First-principles data

With GGA-PBEsol, we obtain for Rb4GaTaF12 (P-3m1) a formation energy of -3.00 eV/atom.